Computed values

## Pd in place of one Al atom 4.3 Å below the Al/Rh-terminated RhAl(110) surface
rev-vdW-DF2 results
remark: this method missed its lab check on pure metals
substitution energy of Pd for Al relative to bulk Pd and bulk Al: 2.50 eV